| compound | system | theory | remark | mean energy of the Te p level in the valence band (above the valence band edge) [eV] | bottom of the Te p level in the valence band (above the valence band edge) [eV] | top of the Te p level in the valence band (above the valence band edge) [eV] | filling of the Te p level in the valence band [%] | share on Te of the Te p level in the valence band [%] |
|---|---|---|---|---|---|---|---|---|
| GaN (P63mc) with Te on 2.78% of the N sites (1.2×10²¹ cm⁻³) | periodic array of neutral dopants, at the undoped r2SCAN lattice, no spin-orbit coupling | HSE06 on r²SCAN geometries | not checked against measurements; the valence band edge is ill-defined | -0.17 | -0.30 | -0.13 | 100 | 28 |
| SiC (polytype 3C, space group F-43m, dopant Te, C-site dopant occupancy 6.25%, concentration 3.0×10²¹ cm⁻³) | periodic array of neutral dopants, at the undoped r2SCAN lattice, no spin-orbit coupling | LAK on r²SCAN geometries | not checked against measurements | -0.83 | -1.13 | -0.33 | 100 | 28 |